Computed values

With a mean-field microkinetic model on RPBE//rev-vdW-DF2 (worse than guessing on published processes), we obtain for thermal Ru ALD (precursor: Ru(DMPD)2, reactant gas: H2O, substrate: Ru(10-15)) (doses: 10 Pa for 2 s then 100 Pa for 10 s, with 5 s purges, dmpd: 2,4-dimethylpentadienyl) (remark: this model missed its lab check; every site acts as a step edge in the model; the precursor already loosens a ligand as it lands; the model has no sink for the precursor's carbon, so any that stays limits growth; self-limited growth) a net per-cycle Ru growth at 400 °C of 1.2 atoms/nm².